Relaxed structures from a DFT study of S substituting for Ru at the coincidence interface of RuAl(110) with O-terminated α-quartz SiO2(0001)

They can include metastable forms and reference structures, such as a clean host or a free molecule. Learned potentials proposed many of the starting structures, and made any amorphous part.

A periodic cell (Al66O72Ru65SSi30), relaxed in r2SCAN with the first 38 atoms held:
234
Lattice="0 8.4365 0 -14.9137 0 0 -0.4803 -0.4658 24.4985" pbc="T T T"
Si -7.204 1.386 21.048
Si -12.244 1.448 21.085
Si -4.684 5.603 21.059
Si -9.737 5.685 21.062
Si -2.287 1.564 21.209
Si -14.626 5.866 21.15
O -5.94 1.934 21.897
O -3.353 5.96 21.913
O -13.342 0.714 22.037
O -10.944 1.733 22.004
O -10.786 4.905 22.041
O -5.75 5.009 22.131
O -13.321 6.007 22.081
O -8.534 6.11 22.073
O -8.107 0.61 22.187
O -1.005 1.626 22.215
O -3.445 1.168 22.319
O -0.766 5.387 22.341
Al -2.356 5.418 23.339
Al -5.171 1.172 23.378
Al -14.395 1.254 23.397
Ru -10.044 3.383 23.498
Ru -6.549 3.363 23.513
Al -11.093 0.989 23.643
Al -8.234 5.227 23.639
Al -11.251 5.661 23.627
Ru -9.485 7.542 23.556
Ru -12.856 7.611 23.581
Ru -3.693 7.573 23.608
Al -8.305 1.555 23.715
Ru -0.801 3.388 23.709
Al -14.129 5.356 23.68
Ru -6.838 7.683 23.672
Al -2.236 1.227 23.808
Ru -3.743 3.349 23.796
Al -5.337 5.646 23.759
Ru -0.823 7.485 23.801
Ru -12.723 3.238 23.884
Ru -6.243 1.716 1.101
Ru -12.247 1.816 1.056
Ru -3.24 5.91 1.111
Ru -9.247 5.959 1.14
Ru -0.343 6.011 1.146
Ru -9.265 1.727 1.184
Ru -0.243 1.701 1.197
Ru -3.337 1.763 1.184
Al -7.77 3.843 1.161
Al -4.849 3.869 1.244
Ru -12.219 5.928 1.182
Ru -6.302 5.968 1.178
Al -10.744 8.05 1.157
Al -4.756 8.055 1.196
Al -1.736 3.82 1.29
Al -13.812 3.896 1.325
Al -10.639 3.876 1.315
Al -13.65 8.061 1.262
Al -7.781 8.068 1.256
Al -1.863 8.106 1.276
Al -13.69 1.727 3.325
Al -10.762 1.741 3.308
Al -7.738 1.717 3.287
Al -4.813 1.745 3.297
Al -1.79 1.727 3.299
Ru -9.222 3.828 3.348
Ru -3.288 3.835 3.299
Ru -6.3 3.856 3.292
Al -10.729 5.939 3.317
Al -4.754 5.944 3.268
Al -13.724 5.954 3.324
Al -7.788 5.967 3.304
Al -1.801 5.954 3.314
Ru -12.207 8.052 3.314
Ru -9.269 8.066 3.302
Ru -6.257 8.052 3.31
Ru -3.307 8.066 3.312
Ru -0.296 8.057 3.304
Ru -12.228 3.841 3.353
Ru -0.299 3.838 3.371
Ru -9.26 1.746 5.44
Ru -6.257 1.733 5.412
Ru -3.298 1.736 5.394
Ru -0.288 1.729 5.426
Al -7.727 3.842 5.43
Al -1.818 3.839 5.415
Al -4.781 3.855 5.363
Ru -9.257 5.93 5.445
Ru -0.314 5.947 5.435
Ru -6.256 5.965 5.393
Ru -3.283 5.962 5.411
Al -13.757 8.043 5.399
Al -10.701 8.054 5.414
Al -7.786 8.066 5.4
Al -4.77 8.067 5.43
Al -1.787 8.07 5.397
Ru -12.236 1.693 5.475
Al -13.68 3.84 5.463
Al -10.759 3.833 5.462
Ru -12.221 5.958 5.482
Al -7.749 6.032 7.436
Al -7.753 1.666 7.457
Al -1.814 1.744 7.465
Al -4.758 1.752 7.546
Ru -0.312 3.839 7.503
Ru -3.331 3.865 7.481
Al -13.766 5.907 7.526
Al -4.772 5.981 7.49
Ru -12.263 8.036 7.544
Ru -6.288 8.088 7.52
Ru -3.239 8.079 7.511
Al -10.77 1.734 7.553
Al -13.744 1.753 7.571
Ru -9.164 3.811 7.6
Ru -6.263 3.835 7.559
Al -10.714 5.903 7.573
Al -1.804 5.971 7.566
Ru -9.331 8.06 7.641
Ru -0.267 8.057 7.59
Ru -12.172 3.811 7.719
S -7.616 3.97 9.369
Al -1.856 3.955 9.446
Al -4.772 8.219 9.445
Ru -9.285 1.744 9.63
Al -13.952 3.818 9.611
Ru -6.269 5.868 9.635
Al -7.617 8.03 9.648
Ru -0.422 1.713 9.678
Al -4.611 3.842 9.672
Ru -12.33 5.836 9.685
Ru -9.18 5.815 9.651
Ru -13.601 7.996 9.678
Ru -10.985 8.042 9.693
Al -1.785 8.01 9.678
Ru -3.189 1.769 9.758
Ru -6.371 1.943 9.761
Ru -0.313 5.943 9.8
Ru -3.405 6.051 9.763
Ru -12.363 1.729 9.876
Ru -10.494 3.753 9.908
Ru -12.274 3.622 11.479
Ru -9.335 7.889 11.481
Al -10.837 5.911 11.64
Al -4.901 6.7 11.61
Al -7.832 1.503 11.67
Al -4.737 1.618 11.708
Al -1.506 2.581 11.729
Al -1.981 5.659 11.73
Al -14.133 1.067 11.776
Al -7.629 6.073 11.838
Al -13.64 6.242 11.937
Al -10.542 1.821 11.983
O -4.684 -0.01 12.625
O -2.278 3.981 12.656
O -7.699 4.61 12.757
O -14.506 7.996 12.81
O -8.932 2.379 12.875
O -13.57 4.613 12.897
O -12.01 6.626 12.941
O -6.26 6.675 12.948
O -14.951 2.354 12.976
O -10.499 0.374 13.076
O -4.563 2.678 13.085
O -1.844 6.637 13.156
Si -3.483 3.62 13.761
Si -8.412 3.652 13.773
Si -0.85 7.657 13.85
Si -5.691 7.924 13.824
Si -14.107 3.456 13.897
Si -11.284 7.696 13.946
O -6.802 0.562 14.295
O -4.174 4.967 14.33
O -1.698 0.515 14.362
O -9.653 4.381 14.537
O -12.958 2.644 14.73
O -12.382 0.063 14.815
O -7.422 3.037 14.911
O -15.011 4.285 14.949
O -10.252 6.924 14.934
O -2.734 2.872 14.982
O -15.065 6.977 15.141
O -4.929 7.346 15.118
Si -7.081 1.599 15.548
Si -2.123 1.51 15.572
Si -9.688 5.58 15.635
Si -4.472 5.875 15.637
Si -12.366 1.442 15.657
Si -14.675 5.593 15.848
O -10.855 1.749 16.154
O -13.104 5.661 16.212
O -8.192 5.828 16.206
O -8.318 1.067 16.445
O -5.734 1.704 16.419
O -0.802 1.879 16.41
O -3.098 6.045 16.459
O -3.213 0.871 16.581
O -5.639 5.25 16.573
O -10.638 5.144 16.866
O -13.27 1.191 16.966
Si -9.715 1.323 17.236
O -0.607 5.436 17.204
Si -7.076 5.417 17.314
Si -4.576 1.147 17.4
Si -12.112 5.413 17.463
Si -14.742 1.376 17.582
Si -2.145 5.537 17.652
O -10.114 -0.046 18.014
O -5.015 -0.247 18.068
O -7.474 4.042 18.074
O -2.609 4.074 18.122
O -0.388 -0.014 18.181
O -9.568 2.516 18.316
O -12.622 4.113 18.272
O -7.01 6.58 18.436
O -12.09 6.698 18.443
O -4.36 2.217 18.596
O -14.678 2.484 18.753
O -2.201 6.594 18.873
Si -8.568 3.481 19.145
Si -6.039 7.627 19.184
Si -11.093 7.764 19.151
Si -3.549 3.434 19.256
Si -13.648 3.555 19.387
Si -1.237 7.778 19.389
O -6.898 0.391 19.815
O -11.959 0.527 19.79
O -4.535 4.554 19.837
O -9.345 4.717 19.822
O -14.526 4.757 20.001
O -2.182 0.447 20.072
O -10.294 7.032 20.347
O -7.907 2.659 20.355
O -5.217 6.966 20.39
O -2.617 2.957 20.496
O -15.121 7.246 20.507
O -12.825 2.867 20.579

A periodic cell (Al66O72Ru65SSi30), relaxed in r2SCAN with the first 38 atoms held:
234
Lattice="0 8.4365 0 -14.9137 0 0 -0.4803 -0.4658 24.4985" pbc="T T T"
Si -7.204 1.386 21.048
Si -12.244 1.448 21.085
Si -4.684 5.603 21.059
Si -9.737 5.685 21.062
Si -2.287 1.564 21.209
Si -14.626 5.866 21.15
O -5.94 1.934 21.897
O -3.353 5.96 21.913
O -13.342 0.714 22.037
O -10.944 1.733 22.004
O -10.786 4.905 22.041
O -5.75 5.009 22.131
O -13.321 6.007 22.081
O -8.534 6.11 22.073
O -8.107 0.61 22.187
O -1.005 1.626 22.215
O -3.445 1.168 22.319
O -0.766 5.387 22.341
Al -2.356 5.418 23.339
Al -5.171 1.172 23.378
Al -14.395 1.254 23.397
Ru -10.044 3.383 23.498
Ru -6.549 3.363 23.513
Al -11.093 0.989 23.643
Al -8.234 5.227 23.639
Al -11.251 5.661 23.627
Ru -9.485 7.542 23.556
Ru -12.856 7.611 23.581
Ru -3.693 7.573 23.608
Al -8.305 1.555 23.715
Ru -0.801 3.388 23.709
Al -14.129 5.356 23.68
Ru -6.838 7.683 23.672
Al -2.236 1.227 23.808
Ru -3.743 3.349 23.796
Al -5.337 5.646 23.759
Ru -0.823 7.485 23.801
Ru -12.723 3.238 23.884
Ru -6.235 1.709 1.101
Ru -12.244 1.813 1.052
Ru -3.235 5.906 1.11
Ru -9.24 5.953 1.141
Ru -0.34 6.007 1.147
Ru -9.257 1.721 1.181
Ru -0.239 1.696 1.198
Ru -3.332 1.756 1.186
Al -7.76 3.839 1.162
Al -4.835 3.863 1.244
Ru -12.211 5.924 1.178
Ru -6.296 5.96 1.182
Al -10.732 8.046 1.154
Al -4.75 8.047 1.204
Al -1.734 3.814 1.29
Al -13.813 3.892 1.319
Al -10.632 3.87 1.307
Al -13.644 8.057 1.26
Al -7.773 8.059 1.259
Al -1.858 8.102 1.275
Al -13.683 1.717 3.332
Al -10.742 1.73 3.307
Al -7.728 1.706 3.287
Al -4.79 1.729 3.312
Al -1.783 1.717 3.307
Ru -12.225 3.831 3.331
Ru -9.211 3.816 3.33
Ru -6.275 3.838 3.284
Ru -3.273 3.828 3.307
Al -13.715 5.948 3.315
Al -10.708 5.928 3.321
Al -4.745 5.935 3.279
Al -1.793 5.947 3.314
Al -7.77 5.953 3.317
Ru -12.189 8.044 3.305
Ru -6.248 8.042 3.321
Ru -9.253 8.051 3.309
Ru -3.29 8.053 3.314
Ru -0.284 8.054 3.302
Ru -0.294 3.829 3.37
Ru -6.248 1.714 5.416
Ru -3.272 1.73 5.42
Ru -0.282 1.719 5.439
Al -10.765 3.818 5.393
Al -7.698 3.822 5.386
Al -4.758 3.83 5.366
Al -1.806 3.825 5.439
Ru -6.237 5.938 5.424
Ru -3.262 5.935 5.423
Ru -0.298 5.938 5.422
Al -13.717 8.038 5.378
Al -10.683 8.036 5.417
Al -7.774 8.038 5.41
Al -4.729 8.047 5.415
Al -1.775 8.055 5.398
Ru -12.206 1.686 5.465
Ru -9.231 1.73 5.455
Al -13.671 3.826 5.452
Ru -12.206 5.945 5.46
Ru -9.226 5.899 5.48
Al -7.725 1.674 7.516
Al -1.797 1.729 7.538
Al -13.693 1.755 7.539
Ru -9.209 3.816 7.503
Ru -6.251 3.793 7.538
Ru -3.339 3.845 7.549
Ru -0.298 3.834 7.51
Al -13.74 5.892 7.508
Al -7.673 5.97 7.523
Al -4.754 5.955 7.521
Ru -0.203 8.046 7.532
Ru -6.233 8.059 7.492
Ru -3.206 8.058 7.515
Al -10.728 1.691 7.572
Al -4.709 1.708 7.567
Al -10.715 5.929 7.553
Al -1.775 5.95 7.572
Ru -12.242 8.022 7.554
Ru -12.117 3.806 7.677
Ru -9.288 8.026 7.653
Al -4.763 8.14 9.442
Al -1.837 3.883 9.467
Ru -7.779 3.97 9.506
Al -13.865 3.83 9.588
Ru -12.289 5.852 9.639
Al -1.605 8.04 9.556
Al -7.578 8.105 9.564
Ru -9.174 1.694 9.662
Ru -0.28 1.74 9.654
Al -4.734 3.732 9.652
Ru -9.091 6.032 9.703
Ru -13.547 8.046 9.692
Ru -6.249 1.745 9.759
Ru -12.235 1.78 9.827
Ru -10.376 3.876 9.786
Ru -0.261 5.914 9.807
Ru -3.309 6.147 9.812
Ru -10.954 8.081 9.76
Ru -3.139 1.607 10.013
S -5.015 5.347 11.231
Ru -12.19 3.57 11.447
Ru -9.136 7.799 11.475
Al -7.713 2.566 11.567
Al -10.83 5.958 11.598
Al -1.809 5.614 11.709
Al -7.266 5.775 11.693
Al -3.332 7.917 11.704
Al -14.058 1.166 11.78
Al -4.853 1.709 11.813
Al -1.531 2.556 11.754
Al -13.569 6.083 11.839
Al -10.446 1.777 11.912
O -4.782 0.003 12.716
O -2.265 4.075 12.697
O -7.446 4.247 12.681
O -14.582 -0.228 12.831
O -9.005 2.447 12.931
O -13.463 4.575 12.898
O -11.984 6.649 12.911
O -2.101 7.069 12.85
O -10.429 0.354 13.007
O -14.969 2.407 12.969
O -7.038 6.975 12.985
O -4.567 2.71 13.203
Si -5.986 7.915 13.738
Si -8.431 3.669 13.848
Si -3.491 3.705 13.797
Si -0.938 7.844 13.756
Si -14.084 3.459 13.885
Si -11.284 7.757 13.895
O -6.803 0.77 14.295
O -1.792 0.634 14.377
O -9.582 4.658 14.372
O -4.182 5.038 14.365
O -12.411 0.128 14.718
O -12.959 2.68 14.764
O -15.02 4.279 14.909
O -0.411 6.878 14.921
O -2.721 3.006 15.041
O -10.285 7.067 14.973
O -5.246 7.276 15.035
O -7.589 3.12 15.105
Si -2.18 1.614 15.614
Si -7.126 1.651 15.614
Si -9.738 5.701 15.619
Si -4.63 5.913 15.639
Si -12.385 1.447 15.65
Si -14.806 5.622 15.775
O -10.876 1.731 16.166
O -13.265 5.82 16.211
O -8.3 5.886 16.317
O -0.839 1.9 16.449
O -8.338 1.033 16.493
O -5.798 1.794 16.508
O -3.298 6.175 16.519
O -3.286 0.938 16.572
O -5.749 5.205 16.569
O -10.791 5.132 16.705
O -13.31 1.146 16.937
O -0.777 5.487 17.098
Si -9.744 1.297 17.256
Si -4.634 1.173 17.43
Si -12.22 5.445 17.394
Si -7.15 5.406 17.359
Si -14.765 1.356 17.59
Si -2.289 5.586 17.627
O -5.069 -0.251 18.037
O -10.146 -0.077 18.016
O -7.533 4.014 18.086
O -2.708 4.099 18.078
O -0.424 -0.042 18.16
O -12.725 4.121 18.174
O -9.623 2.488 18.344
O -12.105 6.67 18.44
O -7.026 6.543 18.5
O -4.374 2.181 18.668
O -14.682 2.443 18.779
O -2.246 6.589 18.894
Si -8.614 3.456 19.162
Si -6.049 7.618 19.192
Si -11.12 7.741 19.158
Si -3.565 3.43 19.265
Si -13.658 3.547 19.366
Si -1.261 7.763 19.388
O -6.9 0.389 19.819
O -11.982 0.503 19.798
O -9.377 4.708 19.821
O -4.552 4.541 19.853
O -14.524 4.748 20.004
O -2.184 0.444 20.076
O -7.935 2.649 20.369
O -10.307 7.026 20.351
O -5.195 6.975 20.385
O -12.783 2.871 20.529
O -2.593 2.961 20.48
O -15.127 7.236 20.491

A periodic cell (Al66O72Ru66Si30), relaxed in r2SCAN with the first 38 atoms held:
234
Lattice="0 8.4365 0 -14.9137 0 0 -0.4803 -0.4658 24.4985" pbc="T T T"
Si -7.204 1.386 21.048
Si -12.244 1.448 21.085
Si -4.684 5.603 21.059
Si -9.737 5.685 21.062
Si -2.287 1.564 21.209
Si -14.626 5.866 21.15
O -5.94 1.934 21.897
O -3.353 5.96 21.913
O -13.342 0.714 22.037
O -10.944 1.733 22.004
O -10.786 4.905 22.041
O -5.75 5.009 22.131
O -13.321 6.007 22.081
O -8.534 6.11 22.073
O -8.107 0.61 22.187
O -1.005 1.626 22.215
O -3.445 1.168 22.319
O -0.766 5.387 22.341
Al -2.356 5.418 23.339
Al -5.171 1.172 23.378
Al -14.395 1.254 23.397
Ru -10.044 3.383 23.498
Ru -6.549 3.363 23.513
Al -11.093 0.989 23.643
Al -8.234 5.227 23.639
Al -11.251 5.661 23.627
Ru -9.485 7.542 23.556
Ru -12.856 7.611 23.581
Ru -3.693 7.573 23.608
Al -8.305 1.555 23.715
Ru -0.801 3.388 23.709
Al -14.129 5.356 23.68
Ru -6.838 7.683 23.672
Al -2.236 1.227 23.808
Ru -3.743 3.349 23.796
Al -5.337 5.646 23.759
Ru -0.823 7.485 23.801
Ru -12.723 3.238 23.884
Ru -6.237 1.714 1.103
Ru -12.242 1.814 1.056
Ru -3.236 5.907 1.107
Ru -9.242 5.955 1.139
Ru -0.334 6.009 1.144
Ru -9.257 1.723 1.183
Ru -0.239 1.698 1.197
Ru -3.332 1.757 1.187
Al -7.764 3.839 1.161
Al -4.836 3.863 1.242
Ru -12.211 5.926 1.18
Ru -6.297 5.961 1.179
Al -10.734 8.048 1.158
Al -4.751 8.052 1.2
Al -1.734 3.816 1.292
Al -13.81 3.893 1.32
Al -10.631 3.871 1.314
Al -13.642 8.059 1.263
Al -7.774 8.063 1.258
Al -1.857 8.103 1.276
Al -13.68 1.721 3.332
Al -10.743 1.736 3.314
Al -7.726 1.711 3.293
Al -4.796 1.734 3.315
Al -1.781 1.72 3.306
Ru -12.221 3.836 3.338
Ru -9.207 3.818 3.341
Ru -6.279 3.846 3.284
Ru -3.276 3.827 3.307
Al -10.708 5.934 3.323
Al -4.737 5.938 3.264
Al -1.78 5.949 3.298
Al -13.713 5.951 3.32
Al -7.787 5.961 3.302
Ru -12.189 8.047 3.312
Ru -6.248 8.046 3.318
Ru -9.255 8.063 3.311
Ru -3.294 8.058 3.312
Ru -0.282 8.057 3.304
Ru -0.289 3.83 3.37
Ru -6.252 1.725 5.435
Ru -3.272 1.73 5.42
Ru -0.278 1.721 5.439
Al -10.759 3.825 5.41
Al -7.69 3.833 5.414
Al -4.767 3.836 5.375
Al -1.798 3.822 5.43
Ru -3.245 5.943 5.39
Ru -0.299 5.939 5.427
Ru -6.246 5.951 5.373
Al -13.725 8.039 5.387
Al -10.676 8.046 5.428
Al -7.772 8.056 5.419
Al -4.743 8.06 5.421
Al -1.774 8.062 5.397
Ru -12.208 1.689 5.471
Ru -9.23 1.742 5.466
Al -13.666 3.831 5.459
Ru -9.226 5.914 5.472
Ru -12.202 5.952 5.469
Al -4.727 5.968 7.393
Al -7.71 1.695 7.538
Al -1.799 1.725 7.526
Al -13.699 1.753 7.546
Ru -9.201 3.815 7.539
Ru -3.314 3.831 7.517
Ru -0.295 3.833 7.512
Al -13.741 5.893 7.512
Al -7.677 5.976 7.487
Ru -0.225 8.04 7.547
Ru -6.248 8.067 7.5
Ru -3.215 8.061 7.518
Al -10.729 1.694 7.572
Al -4.728 1.722 7.562
Ru -6.235 3.825 7.564
Al -10.704 5.932 7.562
Al -1.79 5.946 7.577
Ru -12.249 8.027 7.553
Ru -12.113 3.809 7.691
Ru -9.282 8.039 7.683
Al -1.844 3.895 9.459
Al -4.768 8.176 9.47
Al -13.885 3.815 9.598
Ru -7.805 3.96 9.571
Ru -12.296 5.845 9.646
Ru -6.055 5.916 9.577
Al -1.675 7.992 9.562
Ru -9.193 1.674 9.672
Ru -0.31 1.718 9.653
Al -4.672 3.746 9.698
Ru -9.094 6.056 9.693
Ru -13.581 8.037 9.691
Al -7.505 8.083 9.672
Ru -12.247 1.773 9.828
Ru -6.236 1.788 9.754
Ru -10.364 3.883 9.808
Ru -0.27 5.911 9.81
Ru -3.441 6.039 9.766
Ru -10.999 8.068 9.766
Ru -3.136 1.613 9.996
Ru -9.289 7.844 11.448
Ru -12.201 3.564 11.454
Al -7.709 2.494 11.582
Al -10.84 5.9 11.629
Al -1.883 5.591 11.665
Al -7.346 5.81 11.72
Al -3.425 7.797 11.696
Al -14.074 1.14 11.774
Al -4.835 1.699 11.805
Al -1.535 2.551 11.753
Al -10.46 1.805 11.947
Al -13.587 6.087 11.851
O -2.263 4.067 12.698
O -7.443 4.242 12.657
O -4.749 0.044 12.767
O -2.124 7.041 12.832
O -14.598 8.173 12.821
O -13.491 4.564 12.894
O -12.011 6.632 12.925
O -10.49 0.376 13.039
O -14.979 2.384 12.966
O -8.988 2.427 12.954
O -6.881 6.876 13.034
O -4.608 2.797 13.133
Si -0.963 7.812 13.74
Si -8.406 3.667 13.843
Si -3.501 3.717 13.784
Si -5.937 7.911 13.78
Si -14.095 3.44 13.881
Si -11.315 7.742 13.91
O -6.816 0.738 14.305
O -4.174 5.07 14.337
O -1.804 0.607 14.371
O -9.562 4.648 14.375
O -12.96 2.656 14.745
O -12.44 0.094 14.758
O -15.024 4.249 14.921
O -0.432 6.844 14.905
O -2.768 2.971 15.021
O -10.29 7.054 14.966
O -7.552 3.118 15.094
O -5.182 7.318 15.089
Si -7.123 1.643 15.614
Si -2.191 1.594 15.602
Si -9.732 5.695 15.618
Si -4.607 5.918 15.644
Si -12.396 1.436 15.656
Si -14.804 5.604 15.768
O -10.886 1.725 16.165
O -13.259 5.809 16.192
O -8.294 5.888 16.316
O -0.849 1.898 16.431
O -8.345 1.045 16.492
O -5.793 1.775 16.505
O -3.27 6.143 16.52
O -3.28 0.923 16.581
O -5.741 5.206 16.556
O -10.787 5.124 16.702
O -13.318 1.166 16.95
O -0.753 5.479 17.109
Si -9.751 1.302 17.256
Si -4.629 1.164 17.434
Si -12.219 5.443 17.384
Si -7.141 5.405 17.352
Si -14.781 1.367 17.585
Si -2.265 5.572 17.637
O -10.144 -0.073 18.018
O -5.057 -0.256 18.051
O -7.528 4.013 18.079
O -2.686 4.085 18.088
O -0.434 -0.032 18.158
O -12.729 4.123 18.169
O -9.626 2.496 18.341
O -12.105 6.673 18.426
O -7.016 6.538 18.496
O -4.376 2.185 18.664
O -14.703 2.458 18.771
O -2.236 6.582 18.899
Si -8.611 3.458 19.157
Si -6.048 7.616 19.197
Si -11.121 7.74 19.154
Si -3.563 3.429 19.266
Si -13.664 3.549 19.36
Si -1.259 7.764 19.389
O -6.903 0.387 19.819
O -11.983 0.5 19.8
O -4.548 4.547 19.846
O -9.37 4.711 19.821
O -14.524 4.75 20.004
O -2.187 0.442 20.077
O -10.311 7.022 20.347
O -7.932 2.648 20.363
O -5.2 6.976 20.395
O -12.789 2.865 20.52
O -2.599 2.962 20.486
O -15.122 7.239 20.49

A periodic cell (Al66O72Ru65SSi30), relaxed in r2SCAN with the first 38 atoms held:
234
Lattice="0 8.4365 0 -14.9137 0 0 -0.4803 -0.4658 24.4985" pbc="T T T"
Si -7.204 1.386 21.048
Si -12.244 1.448 21.085
Si -4.684 5.603 21.059
Si -9.737 5.685 21.062
Si -2.287 1.564 21.209
Si -14.626 5.866 21.15
O -5.94 1.934 21.897
O -3.353 5.96 21.913
O -13.342 0.714 22.037
O -10.944 1.733 22.004
O -10.786 4.905 22.041
O -5.75 5.009 22.131
O -13.321 6.007 22.081
O -8.534 6.11 22.073
O -8.107 0.61 22.187
O -1.005 1.626 22.215
O -3.445 1.168 22.319
O -0.766 5.387 22.341
Al -2.356 5.418 23.339
Al -5.171 1.172 23.378
Al -14.395 1.254 23.397
Ru -10.044 3.383 23.498
Ru -6.549 3.363 23.513
Al -11.093 0.989 23.643
Al -8.234 5.227 23.639
Al -11.251 5.661 23.627
Ru -9.485 7.542 23.556
Ru -12.856 7.611 23.581
Ru -3.693 7.573 23.608
Al -8.305 1.555 23.715
Ru -0.801 3.388 23.709
Al -14.129 5.356 23.68
Ru -6.838 7.683 23.672
Al -2.236 1.227 23.808
Ru -3.743 3.349 23.796
Al -5.337 5.646 23.759
Ru -0.823 7.485 23.801
Ru -12.723 3.238 23.884
Ru -6.241 1.718 1.099
Ru -12.247 1.817 1.058
Ru -3.236 5.912 1.108
Ru -9.246 5.958 1.138
Ru -0.342 6.01 1.145
Ru -9.264 1.726 1.183
Ru -0.239 1.702 1.199
Ru -3.333 1.762 1.185
Al -7.772 3.842 1.16
Al -4.836 3.869 1.236
Ru -12.218 5.925 1.181
Ru -6.302 5.966 1.175
Al -10.744 8.051 1.159
Al -4.754 8.056 1.194
Al -1.733 3.819 1.29
Al -13.817 3.895 1.323
Al -10.639 3.873 1.313
Al -13.647 8.061 1.261
Al -7.78 8.068 1.253
Al -1.857 8.107 1.273
Al -13.683 1.721 3.339
Al -10.763 1.735 3.324
Al -7.737 1.72 3.289
Al -4.806 1.742 3.3
Al -1.778 1.726 3.302
Ru -12.235 3.835 3.344
Ru -9.227 3.821 3.338
Ru -3.277 3.835 3.3
Ru -6.281 3.855 3.267
Al -10.726 5.938 3.317
Al -4.743 5.948 3.261
Al -13.724 5.952 3.32
Al -7.789 5.963 3.302
Al -1.789 5.956 3.31
Ru -12.205 8.05 3.314
Ru -9.263 8.068 3.303
Ru -6.256 8.053 3.307
Ru -3.298 8.068 3.304
Ru -0.287 8.058 3.302
Ru -0.297 3.835 3.377
Ru -6.258 1.74 5.417
Ru -3.281 1.741 5.393
Ru -0.277 1.731 5.443
Al -10.801 3.819 5.415
Al -7.69 3.847 5.365
Al -1.805 3.843 5.439
Al -4.765 3.854 5.35
Ru -0.307 5.947 5.437
Ru -6.244 5.966 5.378
Ru -3.268 5.965 5.397
Al -13.753 8.038 5.398
Al -10.698 8.044 5.411
Al -7.776 8.066 5.398
Al -4.753 8.076 5.41
Al -1.772 8.072 5.381
Ru -12.234 1.674 5.518
Ru -9.254 1.743 5.472
Al -13.683 3.829 5.47
Ru -12.226 5.944 5.469
Ru -9.252 5.922 5.45
Ru -9.199 3.803 7.443
Al -7.712 6.006 7.444
Al -7.719 1.699 7.529
Al -4.73 1.755 7.537
Al -1.803 1.765 7.472
Ru -6.246 3.848 7.509
Ru -0.296 3.835 7.539
Ru -3.341 3.875 7.497
Al -13.777 5.897 7.529
Al -4.741 6.001 7.457
Ru -6.252 8.098 7.483
Ru -3.202 8.085 7.49
Al -10.779 1.703 7.628
Al -13.72 1.753 7.625
Al -10.738 5.899 7.559
Al -1.794 5.966 7.56
Ru -12.255 7.969 7.551
Ru -9.305 8.046 7.635
Ru -0.259 8.066 7.595
Ru -12.186 3.804 7.738
Al -4.701 8.234 9.428
Ru -7.814 4.002 9.488
Al -1.862 4.001 9.461
Ru -6.214 6 9.575
Ru -9.144 6.109 9.611
Ru -13.575 8.142 9.643
Al -7.522 8.16 9.637
Ru -9.21 1.696 9.67
Ru -0.424 1.749 9.72
Ru -6.233 1.837 9.718
Al -13.958 3.845 9.692
Ru -10.372 3.911 9.676
Al -4.751 3.86 9.664
Ru -12.349 5.866 9.706
Al -1.797 8.03 9.684
Ru -10.984 8.169 9.704
Ru -3.139 1.809 9.76
Ru -3.4 6.046 9.756
Ru -0.3 6.005 9.783
Ru -12.282 1.883 10.209
S -11.968 3.988 11.276
Al -7.744 2.587 11.529
Ru -9.132 7.792 11.49
Al -10.83 6.132 11.597
Al -4.916 6.714 11.594
Al -4.734 1.574 11.699
Al -1.989 5.702 11.724
Al -7.542 5.787 11.734
Al -14.11 1.136 11.833
Al -1.456 2.661 11.755
Al -10.413 1.569 11.883
Al -13.721 6.388 11.98
O -4.79 -0.061 12.627
O -2.284 4.019 12.675
O -7.518 4.213 12.676
O -14.527 8.019 12.806
O -9.155 2.496 12.86
O -6.334 6.565 12.94
O -11.972 6.69 12.934
O -14.89 2.461 12.97
O -13.922 4.957 13.02
O -10.314 0.298 13.133
O -4.548 2.648 13.066
O -1.893 6.694 13.143
Si -8.5 3.613 13.838
Si -3.499 3.619 13.753
Si -5.804 7.846 13.813
Si -14.124 3.634 13.887
Si -0.872 7.669 13.858
Si -11.271 7.749 13.971
O -6.895 0.489 14.314
O -4.226 4.945 14.326
O -1.665 0.561 14.363
O -9.585 4.614 14.461
O -12.853 2.821 14.584
O -12.399 0.225 14.68
O -7.596 2.95 14.992
O -2.76 2.887 14.985
O -15.005 4.201 15.129
O -15.1 6.957 15.134
O -10.354 7.015 15.088
O -5.015 7.3 15.107
Si -7.163 1.504 15.576
Si -2.167 1.519 15.574
Si -12.373 1.591 15.554
Si -4.509 5.851 15.638
Si -9.698 5.677 15.693
Si -14.69 5.599 15.886
O -10.866 1.806 16.131
O -13.113 5.713 16.234
O -8.205 5.895 16.269
O -5.808 1.676 16.421
O -3.13 6.037 16.448
O -3.294 0.839 16.509
O -8.374 0.969 16.492
O -0.917 1.893 16.497
O -5.665 5.218 16.586
O -13.329 1.324 16.826
O -10.649 5.108 16.866
Si -9.774 1.312 17.241
O -0.619 5.511 17.25
Si -4.618 1.141 17.378
Si -7.086 5.412 17.351
Si -12.124 5.4 17.47
Si -14.755 1.4 17.567
Si -2.169 5.573 17.658
O -10.2 -0.055 17.995
O -5.033 -0.249 18.07
O -7.513 4.025 18.066
O -2.608 4.108 18.142
O -15.233 -0.021 18.175
O -9.599 2.494 18.329
O -12.638 4.088 18.251
O -4.36 2.232 18.548
O -6.996 6.547 18.494
O -12.102 6.654 18.487
O -14.668 2.467 18.773
O -2.236 6.655 18.856
Si -8.595 3.466 19.148
Si -3.561 3.439 19.248
Si -6.033 7.625 19.205
Si -11.123 7.748 19.168
Si -13.646 3.549 19.391
Si -1.216 7.795 19.368
O -6.9 0.391 19.817
O -11.988 0.515 19.794
O -4.554 4.556 19.831
O -9.362 4.712 19.82
O -2.147 0.478 20.048
O -14.521 4.752 20.006
O -7.919 2.653 20.355
O -10.286 7.04 20.351
O -5.198 6.984 20.409
O -2.648 2.955 20.5
O -15.127 7.237 20.497
O -12.808 2.873 20.579
